formula & symmetry & theory & largest spin moment on one atom [μB] \\
\hline
MnCd$_3$O$_4$ & Pm-3m & DFT (r2SCAN) & 4.527 \\